First-principles data

At the MACE-MPA-0 (machine-learned potential) level, ScPdNiIn [F-43m] (remark: without LO-TO splitting) shows a highest-frequency Γ mode without LO–TO splitting of 190 1/cm.